First-principles data

r²SCAN run on Tl3MnSb2S6 [P-1] finished: centre of gravity of the occupied Sb 5s states with respect to the top of the valence band = -8.30 eV, n(Sb 5p) per atom summed over filled states = 2.4, n(S 3p) per atom summed over filled states = 4.7, centre of gravity of the occupied S 3p states with respect to the top of the valence band = -2.76 eV
r²SCAN run on Y3Mg3PdSi2 [P-62m] finished: average imaginary part of the interband relative permittivity (800–2500 nm) = 24